| Compound | System | Method | Remark | Activation energy from the adsorbed reactant [eV] |
|---|---|---|---|---|
| reaction Ru(C6H6)(chd)* → Ru(cyclo[CCHCHCHCHCH])(chd)* + H* on Ru(10-15) precovered with 1.2 chd per nm² | 1.69 nm² cell, chd: 1,3-cyclohexadiene | RPBE//rev-vdW-DF2 | an adsorbate's ring lies on the surface, and has nearly left its metal | 1.06 |
| H-elimination step cyclo[CH(O)CHCHCHCH]* → cyclo[CCHCH(O)CHCH]* + H* on an Ir(100) slab | - | RPBE//rev-vdW-DF2 | - | 0.97 |